First-principles data

an Al2In3N2P3(100) slab (space group Imm2, No. 44) (t_film = 7.5 Å) was studied in HSE06 hybrid DFT, where its mean nearest-neighbour distance equals 2.195 Å, its slab thickness between the outermost nuclei equals 7.293 Å and its shortest nearest-neighbor distance equals 1.839 Å.

A (100) surface slab of Au-Ag-In compound Au2Ag12In5 (~13 Å thick, indexed on the ordered crystal's axes, outermost In replaced by Pd) was studied in GGA-PBEsol, where its mean nearest-neighbour distance equals 2.758 Å, its z_max − z_min of the atomic positions equals 11.86 Å and its separation between a replacement atom and the closest atom in the rest of the thin film equals 2.634 Å.

The (11-20) surface plane of Ba-Pd-Ni-Zn compound BaPdNiZn (space group R3m, No. 160) (t_film = 8.6 Å) was studied in r2SCAN meta-GGA, where its mean nearest-neighbour distance equals 2.577 Å, its slab thickness between the outermost nuclei equals 7.354 Å and its shortest nearest-neighbor distance equals 2.425 Å.

Within HSE06 hybrid DFT, the (010) surface plane of potassium chloride (KCl2) (space group C2/m, No. 12) (t_film = 8.6 Å) is found to have a mean nearest-neighbour distance of 2.610 Å, a slab thickness between the outermost nuclei of 6.903 Å and a shortest nearest-neighbor distance of 2.013 Å.

Within r2SCAN+D3(BJ), a 2D sheet of zirconium vanadium telluride (Zr3VTe8) (space group R-3m, No. 166) (thickness 1 layer) is found to have a mean nearest-neighbour distance of 2.834 Å, a z_max − z_min of the atomic positions of 3.645 Å and an a-axis lattice constant of 7.805 Å.

Within r2SCAN meta-GGA, the (10-10) surface of CaLa2Te3 (space group P-3m1) (11.7 Å film) is found to have a mean nearest-neighbour distance of 3.118 Å, a slab thickness between the outermost nuclei of 10.31 Å and a shortest nearest-neighbor distance of 3.018 Å.

Within r2SCAN meta-GGA, the (100) surface plane of nickel hafnium arsenide (NiHfAs2) (space group P4/nmm, No. 129) (t_film = 7.6 Å) is found to have a mean nearest-neighbour distance of 2.476 Å, a slab thickness between the outermost nuclei of 6.177 Å and a shortest nearest-neighbor distance of 2.259 Å.

The (100) surface of ThOsSi3 (space group I4mm) (12.6 Å film) was studied in r2SCAN meta-GGA, where its mean nearest-neighbour distance equals 2.503 Å, its slab thickness between the outermost nuclei equals 10.84 Å and its shortest nearest-neighbor distance equals 2.304 Å.

Within HSE06 hybrid DFT, a Cd3Mg2S3Se2(11-20) slab (space group R3m, No. 160) (t_film = 8.3 Å) is found to have a mean nearest-neighbour distance of 2.479 Å, a slab thickness between the outermost nuclei of 7.060 Å and a shortest nearest-neighbor distance of 2.361 Å.

Within r2SCAN meta-GGA, the (10-10) surface plane of titanium nickel silicide (TiNi2Si6) (space group P-3m1, No. 164) (t_film = 9.6 Å) is found to have a mean nearest-neighbour distance of 2.312 Å, a slab thickness between the outermost nuclei of 8.495 Å and a shortest nearest-neighbor distance of 2.204 Å.

The (100) surface plane of magnesium beryllium zinc oxide (MgBeZn2O4) (space group I-42m, No. 121) (t_film = 8.8 Å) was studied in r2SCAN meta-GGA, where its mean nearest-neighbour distance equals 1.760 Å, its slab thickness between the outermost nuclei equals 8.356 Å and its shortest nearest-neighbor distance equals 1.596 Å.

A (100) film of ScHf2Zn9 (about 8 Å thick (on the ordered crystal's own axes), with Ga for the outermost Zn) was studied in GGA-PBEsol, where its mean nearest-neighbour distance equals 2.578 Å, its z_max − z_min of the atomic positions equals 7.046 Å and its separation between a replacement atom and the closest atom in the rest of the thin film equals 2.417 Å.

Within r2SCAN meta-GGA, the (001) surface plane of Rh-Ni compound Rh8Ni (space group I4/mmm, No. 139) (t_film = 3.8 Å) is found to have a mean nearest-neighbour distance of 2.527 Å, a slab thickness between the outermost nuclei of 1.750 Å and a shortest nearest-neighbor distance of 2.503 Å.

The (110) surface of Mn2VS4 (space group C2/m) (9.2 Å film) was studied in r2SCAN meta-GGA, where its mean nearest-neighbour distance equals 2.354 Å, its slab thickness between the outermost nuclei equals 9.126 Å and its shortest nearest-neighbor distance equals 2.279 Å.

Within HSE06+D3, a sheet of N2S3Cl2 (space group P21) (3 layers) is found to have a mean nearest-neighbour distance of 1.795 Å, a z_max − z_min of the atomic positions of 11.94 Å and a mean spacing of neighbouring layers of 4.562 Å.

The (11-20) surface of CaScBi2 (space group R-3m) (12.7 Å film) was studied in r2SCAN meta-GGA, where its mean nearest-neighbour distance equals 3.015 Å, its slab thickness between the outermost nuclei equals 11.75 Å and its shortest nearest-neighbor distance equals 2.846 Å.

The (10-11) surface plane of platinum palladium germanide (Pt2PdGe4) (space group R-3m, No. 166) (t_film = 10.2 Å) was studied in r2SCAN meta-GGA, where its mean nearest-neighbour distance equals 2.506 Å, its slab thickness between the outermost nuclei equals 8.611 Å and its shortest nearest-neighbor distance equals 2.461 Å.

Within r2SCAN meta-GGA, a Ca2N2S(010) slab (space group C2/c, No. 15) (t_film = 7.7 Å) is found to have a mean nearest-neighbour distance of 1.968 Å, a slab thickness between the outermost nuclei of 6.495 Å and a shortest nearest-neighbor distance of 1.183 Å.

an AlGa4N2P3(11-20) slab (space group R3m, No. 160) (t_film = 5.4 Å) was studied in r2SCAN meta-GGA, where its mean nearest-neighbour distance equals 2.058 Å, its slab thickness between the outermost nuclei equals 4.358 Å and its shortest nearest-neighbor distance equals 1.797 Å.

Within HSE06 hybrid DFT, a FrICl2(10-10) slab (space group R-3m, No. 166) (t_film = 10.9 Å) is found to have a mean nearest-neighbour distance of 2.819 Å, a slab thickness between the outermost nuclei of 9.572 Å and a shortest nearest-neighbor distance of 2.481 Å.

a hexagonal TaSi2(11-20) slab (t_film = 3.2 Å) was studied in r2SCAN meta-GGA, where its mean nearest-neighbour distance equals 2.451 Å, its slab thickness between the outermost nuclei equals 2.604 Å and its shortest nearest-neighbor distance equals 2.317 Å.

A sheet of Hf2TiSe2Te4 (space group C2/m) (1 layer) was studied in r2SCAN+D3(BJ), where its mean nearest-neighbour distance equals 2.709 Å, its z_max − z_min of the atomic positions equals 3.632 Å, its a-axis lattice constant equals 3.828 Å and its lattice constant b equals 19.95 Å.

an AlIn4N2As3(11-20) slab (space group R3m, No. 160) (t_film = 3.9 Å) was studied in r2SCAN meta-GGA, where its mean nearest-neighbour distance equals 2.186 Å, its slab thickness between the outermost nuclei equals 3.099 Å and its shortest nearest-neighbor distance equals 1.777 Å.

Within GGA-PBEsol, a (001) film of Ag4SnSe5 (about 8 Å thick, with Zr for the outermost Sn) is found to have a mean nearest-neighbour distance of 2.654 Å, a z_max − z_min of the atomic positions of 5.925 Å and a separation between a replacement atom and the closest atom in the rest of the thin film of 2.559 Å.

A 2D sheet of WO2Cl2 (space group Cc, No. 9) (3-layer) was studied in r2SCAN+rVV10, where its mean nearest-neighbour distance equals 1.973 Å, its z_max − z_min of the atomic positions equals 18.51 Å and its mean spacing of neighbouring layers equals 6.991 Å.

Within GGA-PBEsol, a (101) surface slab of W-Mo compound W2Mo (~12 Å slab cut parallel to {310} of the cubic parent structure, with Cr occupying the outermost W sites) is found to have a mean nearest-neighbour distance of 2.615 Å, a z_max − z_min of the atomic positions of 10.26 Å and a separation between a replacement atom and the closest atom in the rest of the thin film of 2.512 Å.

Within r2SCAN meta-GGA, a Hg3Cd2S2Te3(11-20) slab (space group R3m, No. 160) (t_film = 6.6 Å) is found to have a mean nearest-neighbour distance of 2.642 Å, a slab thickness between the outermost nuclei of 5.149 Å and a shortest nearest-neighbor distance of 2.471 Å.

The (0001) surface plane of aluminum hafnium zirconium carbide (Al4HfZr2C6) (space group R-3m, No. 166) (t_film = 16.3 Å) was studied in r2SCAN meta-GGA, where its mean nearest-neighbour distance equals 2.126 Å, its slab thickness between the outermost nuclei equals 14.31 Å and its shortest nearest-neighbor distance equals 1.934 Å.

Within GGA-PBEsol, the (001) surface plane of silver iron oxide (AgFeO2) (space group C2/c, No. 15) (t_film = 7.4 Å) is found to have a mean nearest-neighbour distance of 1.924 Å, a slab thickness between the outermost nuclei of 5.903 Å and a shortest nearest-neighbor distance of 1.828 Å.

The (101) surface plane of silver bismuth fluoride (AgBiF4) (space group P4/mmm, No. 123) (t_film = 9.8 Å) was studied in HSE06 hybrid DFT, where its mean nearest-neighbour distance equals 2.346 Å, its slab thickness between the outermost nuclei equals 8.322 Å and its shortest nearest-neighbor distance equals 2.208 Å.

Within r2SCAN meta-GGA, the (100) surface of SrCuZnGe2 (space group P4/nmm) (8.6 Å film) is found to have a mean nearest-neighbour distance of 2.628 Å, a slab thickness between the outermost nuclei of 6.786 Å and a shortest nearest-neighbor distance of 2.383 Å.

The (110) surface of In2Ti2O7 (space group C2/m) (5.2 Å film) was studied in HSE06 hybrid DFT, where its mean nearest-neighbour distance equals 1.861 Å, its slab thickness between the outermost nuclei equals 4.253 Å and its shortest nearest-neighbor distance equals 1.793 Å.